{"formula": "V_O complex with 2 N replacing 2 neighboring O, near the a-Al2O3/a-InGaZnO4 interface", "case": "at a depth of 5.1 Å in amorphous Al2O3 from interface 1", "xc": "HISS", "remark": "one site in one model; the defect moves or rebonds away from this site; an unsure charge correction; the same calculation in HSE06 missed its lab check", "E_t − E_v (+6/+5), a-InGaZnO4 [eV]": 1.59}
{"formula": "O vacancy with added SH near the a-SiO2/a-InGaZnO4 interface", "case": "at a depth of 0.8 Å in amorphous InGaZnO4 from interface 1", "xc": "r2SCAN", "remark": "one site in one model; a metastable level in HSE06; the glass itself may hold the carrier; the passivant doesn't stay bonded at the defect; includes a wider rearrangement of the stack; the same calculation in HSE06 missed its lab check", "E_t − E_v (+2/+1), a-InGaZnO4 [eV]": 0.34}
{"formula": "Mg on Ga's site with added H near the interface of amorphous HfO2 on amorphous InGaZnO4", "case": "3.1 Å into the amorphous InGaZnO4 from interface 1", "xc": "HSE06", "remark": "one site in one model; one charge is only metastable; the glass itself may hold the carrier; involves a charge at which the stack's own anions bond to each other; its depth differs with its charge; this method missed its lab check", "E_t − E_v (+2/+1), a-InGaZnO4 [eV]": 2.75}